[RPBE ΔSCF on r2SCAN+rVV10 geometries] uncovered (110) face of molybdenum, surface Mo atom (bonded to 10 Mo, and to Cl and Al of the adsorbate; level with the adsorbate-free surface's top heavy atom) beside intact adsorbed AlMe2Cl, coverage 0.89 per nm² (remark: its lab check passed, but had no case like this; at best metastable, as a reacted form is lower): BE(Mo 3d5/2) relative to the Fermi edge with single-line experimental calibration = 227.69 eV, Mo 3d5/2 binding energy shift relative to the substrate peak = -0.20 eV